First-principles data

Formula  Space group  Method  Theoretical band gap [eV]
SrAu2Al  R-3m  HSE06  0.0